First-principles data

Fe2P2O7 (P21/c) | r2SCAN0 | computed occupied-unoccupied gap 5.258 eV | largest local spin magnetic moment μ_spin 3.587 μ_B
stannite copper cadmium tin sulphide (I-42m), Ge_S defect, on 1 of 16 sublattice sites | GGA-PBEsol | computed occupied-unoccupied gap 0.000 eV
Al2SnTe (I-42d), neutral V_Sn defect, 32-atom simulation cell | SCAN | computed occupied-unoccupied gap 0.000 eV
FrOsF6 (R-3), neutral Li_i defect, 24-atom simulation cell | DD-r2SCANH | computed occupied-unoccupied gap 2.341 eV | net spin magnetization integrated over the cell 8 μ_B | largest local spin magnetic moment μ_spin 1.849 μ_B
GeSi5 (P-6m2), Ga_Si defect (site 2 of 5), on 1 of 40 sublattice sites | HSE06 hybrid DFT | computed occupied-unoccupied gap 0.000 eV
Sn5GeSe6 (C2/m), neutral Sn-on-Se antisite (site 1 of 2), 36-atom cell | GAM | computed occupied-unoccupied gap 0.000 eV
In2GaPAs2 (Pm), neutral P vacancy (next to 3 Ga and 1 In), 24-atom cell | r2SCAN meta-GGA | computed occupied-unoccupied gap 0.000 eV
CuHg2AlTe4 (Pmn21) | WC | computed occupied-unoccupied gap 0.098 eV
InGaBAs3 (P1), Cd_Ga defect (site 2 of 2), on 1 of 4 sublattice sites | DFT-LDA | computed occupied-unoccupied gap 0.000 eV
Ag3Cu3P2S8 (P1), Pb_Ag defect (site 3 of 3), on 1 of 6 sublattice sites | r2SCAN meta-GGA | computed occupied-unoccupied gap 0.314 eV
cubic barium zirconium oxide, Gd_Ba defect, 25% Gd doping | RS-DDH | computed occupied-unoccupied gap 0.000 eV
In4NP3 (Amm2), neutral V_P defect (site 2 of 2), 32-atom simulation cell | HSE06 hybrid DFT | computed occupied-unoccupied gap 0.000 eV
PbSnSeTe (Pmm2), neutral V_Sn defect (next to 4 Se and 2 Te), 32-atom simulation cell | GGA-PBEsol | computed occupied-unoccupied gap 0.000 eV
zinc telluride (P6422), Nb_Zn defect, on 1 of 12 sublattice sites | vdW-DF-cx | computed occupied-unoccupied gap 0.000 eV
MgBi2O6 (P42/mnm), Au_Mg defect, on 1 of 4 sublattice sites | GGA-PBEsol | computed occupied-unoccupied gap 0.000 eV
beta-gallium monoselenide, Nb_Se defect, on 1 of 16 sublattice sites | RS-DDH | computed occupied-unoccupied gap 0.069 eV | net spin magnetization integrated over the cell 1 μ_B | largest local spin magnetic moment μ_spin 0.742 μ_B